cubic diamond (carbon), substitutional oxygen, net spin moment: 0 μB for charge 0, 1 μB for charge -1; hybrid DFT (HSE06) (remark: the spin is unsure; may be a broken-symmetry spin state); acceptor ionization energy (0/-1): 4.12 eV; (0/-1) charge transition level below the CBM: 1.18 eV; vs expt.: C60 (Fm-3m): defect level below the conduction band 0.3 eV (film, for O, acceptor-like recombination centre)
single Ge interstitial in amorphous SiOₓ, x = 1.5, mean over the most stable site of each cell; DFT (r2SCAN) (remark: not checked against measurements; the glass is a bond-switching model; charge or spin leaves the guest in some cells); (+1/0) charge transition level above the VBM: 0.38 eV
ZB gallium monoarsenide, vacancy-selenium pair (V_Ga–Se_As), ground-state structure at each charge state q; hybrid DFT (HSE06); (-1/-2) charge transition level above the VBM: 0.50 eV; pressure coefficient of the (-1/-2) charge transition level with respect to the valence band edge: -10 meV/GPa; d[EC − ε(-1/-2)]/dP: 127 meV/GPa
alpha-aluminium oxide, vacancy-nitrogen pair (V_O–N_O), total magnetic moment 0 μB for q = +3 and 1 μB for q = +2, metastable configuration at q = +3; DFT (r2SCAN) (remark: one charge would lose its carrier to a band; this method missed its lab check); (+3/+2) charge transition level above the VBM: -0.17 eV; (+3/+2) charge transition level below the CBM: 7.32 eV
Dy2O3 in Ia-3, interstitial Fe; r2SCAN with HSE06 band edges (remark: a lower state may be missing; less sure for a partly filled d or f shell; an unsure finite-size correction; the host's gap may be too narrow); (+3/+2) charge transition level above the VBM: 2.04 eV; (+3/+2) charge transition level below the CBM: 3.41 eV
zircon (ZrSiO4), tungsten in an interstitial position; DD-RSH-CAM (remark: a lower state may be missing; spin-orbit coupling matters here, and is left out; less sure for a partly filled d or f shell; a charge may not be stable; this method missed its lab check); (+5/+4) charge transition level above the VBM: 3.50 eV; (+5/+4) charge transition level below the CBM: 4.49 eV; (+4/+3) charge transition level above the VBM: 3.72 eV; (+4/+3) charge transition level below the CBM: 4.28 eV
monoclinic hafnium dioxide, copper-lanthanum pair (Cu_i–La_Hf), ground-state structure at each charge state q; hybrid DFT (HSE06) (remark: not checked against measurements); (+2/+1) charge transition level above the VBM: 0.92 eV; pressure coefficient of the (+2/+1) charge transition level with respect to the valence band edge: -13 meV/GPa; d[EC − ε(+2/+1)]/dP: 13 meV/GPa
cubic Al3InP4 in P-43m, no. 215, titanium in an interstitial position, ordered phase of the alloy; r2SCAN with HSE06 band edges (remark: a lower state may be missing; less sure for a partly filled d or f shell; a charge may not be stable; an unsure finite-size correction; the host's gap may be too narrow); (+4/+3) charge transition level above the VBM: 0.28 eV; (+4/+3) charge transition level below the CBM: 2.12 eV
wurtzite gallium mononitride, indium-iron pair (In_Ga–Fe_Ga), net spin moment: 4 μB for charge +1, 5 μB for charge 0; DFT (r2SCAN) (remark: this method missed its lab check); (+1/0) charge transition level above the VBM: 0.07 eV; donor ionization energy (+1/0): 2.30 eV
tetragonal Al2SbAs in P-4m2, no. 115, bismuth substituting for aluminum, ordered phase of the alloy; G0W0 from r2SCAN + r2SCAN+rVV10 relaxation energies (remark: spin-orbit coupling matters here, and is left out; a charge may not be stable; not converged with the cell's size; not checked against measurements); (+2/+1) charge transition level above the VBM: 0.21 eV
an adatom of Ga on free-standing monolayer 2H-MoTe2; dielectric-dependent range-separated hybrid r2SCAN (remark: the defect holds the carrier little better than the perfect sheet does; a charge is only barely stable; such values missed their lab check); acceptor ionization energy (0/-1): 1.72 eV; (0/-1) charge transition level below the CBM: 0.18 eV; ε(0/-1) vs. vacuum: -3.68 eV
Si replacing one Ge atom in isolated 1L puckered GeS; r2SCAN+rVV10 (remark: one charge is never the lowest in HSE06 (negative U); an unsure charge correction; such values missed their lab check); (-1/-2) charge transition level above the VBM: 2.32 eV; (-1/-2) charge transition level below the CBM: -0.34 eV; ε(-1/-2) vs. vacuum: -3.02 eV